We ran PBE0-D3(BJ)/SMD//B3LYP-D4 on the Si-O bond-breaking step in wet etching of SiO2 (modeled by the Si(OH)2F-OSiH3 cluster) by liquid water (associative pathway in pure water, 2 extra explicit H2O) (remark: this method missed its lab check) and found that its G(reactant complex) − G(separated reactants) at 25 °C is 3.1 kJ/mol, its ΔG of TS1 for Si-O bond formation at 25 °C with respect to the separate reactants is 40.7 kJ/mol, its ΔG(INT1, adduct) at 25 °C relative to separated reactants is 35.8 kJ/mol, its ΔG of the second intermediate vs. separated reactants (adduct, 25 °C) is 58.3 kJ/mol, its ΔG(separated reactants → adduct IM3) at 25 °C is 49.7 kJ/mol and its ΔG(isolated reactants → Si–O cleavage TS4) at 25 °C is 52.1 kJ/mol.

When the aqueous cleavage of the Ge-Ge bond of Ge(OGeH3)3-GeH3 (a cluster model of germanium under its native oxide) by F⁻ (microsolvated by 3 extra waters, 1 mol/L etchant, associative route) is calculated with ωB97M-V/SMD//B3LYP-D4 (remark: this method missed its lab check), the G(reactant complex) − G(separated reactants) at 25 °C is 32.4 kJ/mol, the ΔG of TS1 for Ge-F bond formation at 25 °C with respect to the separate reactants is 43.4 kJ/mol, the ΔG(INT1, adduct) at 25 °C relative to separated reactants is 34.7 kJ/mol, the ΔG(IM2) relative to isolated reactants (bond cleaved, new group on central atom, T = 25 °C) is 123.8 kJ/mol, the ΔG(isolated reactants → IM3) at 25 °C (bond broken and new group on the center in IM3) is 111.7 kJ/mol and the fourth transition-state free energy with respect to infinitely separated reactants (hydrogen transfer, 25 °C) is 119.7 kJ/mol.